Within DFT (PBEsol), MnPt₇ (space group I4/mmm) is found to have a volume of 14.8 Å³/atom.
Within DFT (PBEsol), IrCuO₃ (space group C2/m) is found to have a volume of 11.2 Å³/atom.
Na₂Cd₂GeSn (space group P6̄m2) was studied in DFT (PBEsol), where its volume equals 23.0 Å³/atom.
Within PET-OMat-S (machine-learned potential), Ca2Ir4InGe3 (space group P-4m2) is found to have a volume of 19.2 Å³/atom.
Within DFT (PBEsol), HfTaCr₂C₄ (space group R3̄m) is found to have a volume of 10.0 Å³/atom.
Mn₆Te₅S (space group R3) was studied in hybrid DFT (HSE06), where its volume equals 23.8 Å³/atom.
Within HSEsol, Zr₃GeP (space group Cmcm) is found to have a volume of 19.4 Å³/atom.
Within r2SCAN-L, TiV₂C₂ (space group Immm) is found to have a volume of 11.1 Å³/atom.